DFT results

- LaY4Se5 in R-3m, N_i⁰, periodic cell with 30 atoms: HSE12s density of states within about 0.4 eV of the Fermi level 0.382 states/eV per atom
- ScHf3Ir12 in P4/mmm, v_Ir⁰ (site 4 of 5), periodic cell with 32 atoms: HSE density of states within about 0.4 eV of the Fermi level 0.585 states/eV per atom